First-principles data

- tetragonal LaScTiIr2 (No. 119), Zr(Sc), 1 in 5: r2SCAN+SOC (remark: doubtful: the average over energy may be far from the value at the Fermi level itself, and can even change the other way) density of states within about 0.4 eV of the Fermi level 0.832 states/eV per atom
- Lu2Ir2O7 (Fd-3m), P substituting for O (next to 4 Lu), 1 in 28: r2SCAN+D3(BJ) density of states within about 0.4 eV of the Fermi level 0.411 states/eV per atom
- tetragonal Sc2RuAgC (No. 123), Si(C), 1 in 6: HSEsol density of states within about 0.4 eV of the Fermi level 0.429 states/eV per atom
- Ni3Sn-type Ti3In, vanadium atom occupying a Ti lattice site, 1 in 18: vdW-DF3-opt1 density of states within about 0.4 eV of the Fermi level 1.257 states/eV per atom
- tetragonal LaCuPdSb2 (No. 129): HSE06 density of states within about 0.4 eV of the Fermi level 0.329 states/eV per atom
- tetragonal Sc2VRh5B2 (No. 127), Nb(V), 1 in 4: r2SCAN density of states within about 0.4 eV of the Fermi level 0.364 states/eV per atom, spin polarisation near the Fermi level 29.93 %, net spin moment of the cell 5.553 μB, largest spin moment on one atom 1.718 μB
- La8As3P3N (R-3m), O substituting for P, 1 in 6: PBEsol density of states within about 0.4 eV of the Fermi level 0.578 states/eV per atom
- Ta3AlC2 MAX phase, Mg(Al), 1 in 8: HSEsol density of states within about 0.4 eV of the Fermi level 0.190 states/eV per atom
- orthorhombic Pd4Si (No. 43), Sn(Si), 1 in 6: r2SCAN density of states within about 0.4 eV of the Fermi level 0.442 states/eV per atom
- Ti5Co3 (P63/mcm): SOGGA density of states within about 0.4 eV of the Fermi level 1.184 states/eV per atom
- orthorhombic RuPd5GeSi2 (No. 38): HSE12s density of states within about 0.4 eV of the Fermi level 0.361 states/eV per atom
- monoclinic La6Sb3As2Te (No. 12), neutral Va(La) (next to 3 As and 3 Sb), 36-atom cell: LDA density of states within about 0.4 eV of the Fermi level 0.275 states/eV per atom
- monoclinic TiSn3SAsSe6 (No. 6), middle pair: rVV10 density of states within about 0.4 eV of the Fermi level 0.291 states/eV per atom, interaction energy of the pair (negative for attraction) -0.795 eV
- CuInTe2 (R3m): PBEsol density of states within about 0.4 eV of the Fermi level 0.151 states/eV per atom
- rhombohedral Ba2GaAl (No. 160), Cd(Ga), 1 in 7: rev-vdW-DF2 density of states within about 0.4 eV of the Fermi level 0.889 states/eV per atom
- orthorhombic SrMgIn3 (No. 22): PBEsol density of states within about 0.4 eV of the Fermi level 0.296 states/eV per atom, shear modulus (Hill average) 26.51 GPa, Young's modulus (Hill average) 65.62 GPa, Poisson's ratio (Hill average) 0.237, longitudinal speed of sound in a polycrystal 3.720 km/s, transverse speed of sound in a polycrystal 2.183 km/s